With DFT-PBEsol, we obtain for U3NiRu2Al3 (No. 189) a ΔE(f → empty bands) in the Hubbard-I limit of 2.7 eV.